1. w-AlN, complex of a zinc-on-aluminum substitution and a vacant aluminum site, charge 0, spin 1, about Cs symmetry, nucleus: Al with 4 N at 1.84 to 1.89 Å, 1.89 Å from the atom with the most spin, mean of 2 alike: HSE06 (remark: the ground state is unsure; may be spin-contaminated; the isotropic part lacks core polarization) isotropic ²⁷Al hyperfine coupling a -14.2 MHz, axial ²⁷Al hyperfine coupling b (A∥ = a + 2b) 0.62 MHz